With r²SCAN+rVV10, we obtain for the band of the Si-H stretch of SiH2 bonded to two Si (the higher in wavenumber of 2 such; one mode per cell) at the reacting site before the step Cl* + H* → HCl(g) (with both atoms from the first of two neighbouring top atoms that aren't dimerised (SiH-Cl and SiH-H); each site atom also has an outer H) on Si(001)-2×1 with adsorbed H on all spectator sites (2.4 nm² cell) (remark: not checked against measurements; this method's intensities are noisy on Si and Ge, and weak ones by twofold or more) an infrared intensity per cell for polarization perpendicular to the surface of 4.1 km/mol.

Calculations on the band of the rock of CH3 bonded to Si (mixed with the bend of OH bonded to Si; antisymmetric Si-C stretch of CH3 bonded to Si; the highest in wavenumber of 3 such; 14 modes per cell) on (101)-oriented α-cristobalite SiO2 with 2.4 O–TMS and 2.4 OH surface groups per 100 Å² (1.6 nm² cell) with r²SCAN+rVV10 (remark: not checked against measurements; one of several forms of this termination) yield an infrared intensity per cell for polarization perpendicular to the surface of 300 km/mol.